Calculations on layered antiperovskite I2Na4O with r2SCAN meta-GGA yield a shear modulus μ of 14 GPa and a Young's modulus of elasticity of 36 GPa.
With r2SCAN meta-GGA, we obtain for Ce2ThN (space group P4/nmm) a B0 of 67 GPa.
With r2SCAN meta-GGA, we obtain for tetragonal Mn4Na3Sb4 (space group P4mm) a theoretical density of 4.45 g/cm^3, an energy above the convex hull of competing phases of 64 meV atom⁻¹, an atomisation energy per atom of 2.79 eV per atom and a D(EF) of 0.35 per eV per atom.
With r2SCAN meta-GGA, we obtain for hexagonal FeSiTa (space group P-62m) a theoretical density of 10.77 g/cm^3, an energy above the convex hull of competing phases of 8 meV atom⁻¹, an atomisation energy per atom of 6.28 eV per atom and a D(EF) of 0.42 per eV per atom.